Calculated properties

Crystal	System	Theory	Remark	Quadrupole coupling C_Q of ¹⁷O [MHz]	Field-gradient asymmetry η
low-density a-InGaZnO4 (ρ = 4.75 g/cm³)	O atom (bonded to 3 In; 2.68 Å from the defect) at interstitial H (charge -1; as H on metal; nearest metals Ga at 1.7 Å, In at 2.0 Å, In at 2.4 Å, In at 3.2 Å and Ga at 3.4 Å)	r2SCAN	such values missed their lab check; a learned potential made the glass; usually not the lowest form at this charge	3.72	0.41